Formula, Case, Functional, Shortest distance from the molecule's N to the surface's Cu [Å], Shortest distance from the molecule's Mo to the surface's Cu [Å], Elongation of the molecule's most stretched Mo-N bond on adsorption [%], Net Bader charge of the adsorbed molecule [e]
clean Cu(111) surface, "bis(tert-butylimido)bis(dimethylamido)molybdenum adsorbed, 1.48 nm² cell", r2SCAN+rVV10, 2.09, 2.87, 5, -0.11